Compound  System  Functional  Remark  Result
bare a-InGaZnO4  surface O atom (bonded to Ga, Zn and In, and to Ru of the adsorbate; 2.0 Å below the adsorbate-free surface's top heavy atom) beside intact adsorbed RuO4, coverage = 0.86/nm2  r2SCAN on r2SCAN+rVV10 geometries  one small patch, and a learned potential made the glass  O Bader charge (ground state) -1.25 e; Q_Bader of O (final state, incl. core-hole charge) -0.81 e
bare (110)-oriented tungsten surface  O atom (in ClMoO2; bonded to Mo, and to W of the surface; one of 2 alike) of reacted MoO2Cl2 (split into ClMoO2 (on W) and Cl (on W)), coverage = 0.88/nm2  r2SCAN on r2SCAN+rVV10 geometries  other products may be lower  O Bader charge (ground state) -1.02 e; Q_Bader of O (final state, incl. core-hole charge) -0.71 e; ΔN_Bader of the adsorbate (core-hole state minus ground state, overestimates charge transfer) 0.81; max–min spread in initial-state O 1s chemical shifts among like atoms 0.12 eV
α-cristobalite SiO2(101) with 4.9 Q³ silanols/nm²  surface O atom (bonded to Si, and to V of the adsorbate; 0.4 Å below the adsorbate-free surface's top heavy atom) beside the adsorbed product of the step O-H* + VO(OiPr)3 → O-VO(OiPr)2* + iPrOH, coverage = 0.61/nm2  r2SCAN on r2SCAN+rVV10 geometries  the product may have lower forms  O Bader charge (ground state) -1.36 e; Q_Bader of O (final state, incl. core-hole charge) -0.81 e
hydroxylated α-Al2O3(0001), with 15.3 bridging OH per nm²  surface O atom (bonded to Al, and to B of the adsorbate; 0.3 Å above the adsorbate-free surface's top heavy atom) beside the adsorbed product of the step O-H* + BCl3 → O-BCl2* + HCl, coverage 0.73 per nm²  r2SCAN on r2SCAN+rVV10 geometries  the product may have lower forms  O Bader charge (ground state) -1.59 e; Q_Bader of O (final state, incl. core-hole charge) -0.92 e